1. S at the asymmetric 82° grain boundary (-1 3 -2)/(-1 0 1) in C54 TiSi2, lowest arrangement found, 4.97 solute atoms per nm², with a the shortest axis and c the longest: r2SCAN + Landauer transport (remark: this method missed its lab check on pure metals' clean boundaries; the solute changed the boundary's structure; a lower structure may exist) increase in resistance-area product over the clean boundary 0.53 fΩ m², area-specific resistance 2.54 fΩ m², ⟨R⟩ for electrons impinging from the ($\bar{1}$ 3 $\bar{2}$) grain 61.3 %, ⟨R⟩ for electrons impinging from the ($\bar{1}$ 0 1) grain 62.3 %, Landauer conductance divided by cross-sectional area 0.2434 ×10¹⁵ S/m²
2. non-crystalline In–Ga–Zn oxide with [In]:[Ga]:[Zn] = 4:2:3, O atom (neighbours Zn at 1.93 Å (which has 4 O), Zn at 1.96 Å (5 O), In at 2.12 Å (5 O), Zn at 2.32 Å (5 O)), defect-free, melt-quenched sample 4, broadened by 1 eV, energy scale aligned to the experimental peak of ZnO: r2SCAN with half a core hole (remark: not checked against measurements; a learned potential made the glass) X-ray absorption cross-section σ at O K-edge peak 1 of 2 1.09 Mb, σ$_{abs}$ at O K-edge peak 2 of 2 0.92 Mb
3. InGaZnO4 (space group P2/m), Tc on Ga's site, with its cations ordered, in its lowest form at each charge: DD-r2SCAN (remark: the supercell may bias an open shell's anisotropy; not checked against measurements) lowest diagonal component of the elastic dipole tensor in its principal axes, for charge state +2 and a Fermi level at the valence band edge (positive if it swells the crystal) 4.7 eV, intermediate principal value of the elastic dipole tensor (positive = expansive) for charge state +2, Fermi level at the VBM 8.1 eV, largest principal value of the elastic dipole tensor in charge state +2 with the Fermi level at the VBM (positive for lattice expansion) 16.5 eV
4. α-Al2O3 (space group R-3c), C on Al's site next to a vacancy of Al, charge -1, spin 1/2, about C1 symmetry, nucleus: C with 3 O at 1.28 to 1.29 Å, part of the defect, 2.88 Å from the atom with the most spin: HSE06 smallest-magnitude principal value of the ¹³C hyperfine tensor -0.69 MHz, A(¹³C) principal value (second largest in magnitude) -0.69 MHz, largest-magnitude principal component of the carbon-13 HFC tensor 1.38 MHz, core-polarization correction to the ¹³C Fermi-contact hyperfine coupling 0.01 MHz
5. c-silicon, interstitial Fe atom (Fe$_{\mathrm{i}}$), charge +1, spin 3/2, about C3v symmetry, nucleus: Si with 4 Si at 2.36 to 2.42 Å and 1 Fe at 2.70 Å, 2.7 Å from the atom with the most spin, mean of 3 alike: r2SCAN on HSE06 geometries (remark: the isotropic part lacks core polarization) ²⁹Si a$_{iso}$ -6.37 MHz, A$_{dip}$(²⁹Si) (A∥ = A$_{iso}$ + 2A_dip) -1.31 MHz
6. β-Si3N4 (space group P63/m), interstitial Au: HSE06 (remark: a lower state may be missing; this method missed its lab check) most positive stable charge state 1 e, lower limit of the stable charge states -1 e
7. 6-atom gold nucleus on the clean MgO(100) surface, lowest-energy isomer identified, without surface reaction: GGA-PBEsol (remark: the same calculation in r2SCAN+rVV10 missed its lab check; a larger cell may hold a lower, longer shape; the program warned about an electronic state) detachment energy of one atom to an isolated adatom 2.42 eV
8. single Cr atom on suspended pristine graphene, 4% biaxial tension applied, at the energy maximum along the penetration reaction coordinate: r2SCAN+rVV10 distance from the sheet's mid-plane 0.02 angstrom, atoms-in-molecules (AIM) charge on Cr 1.29 e, Hirshfeld moment on Cr 1.70 μB, net spin moment 2 μB, closest Cr–C distance 1.85 angstrom, deformation energy of the sheet 10.73 eV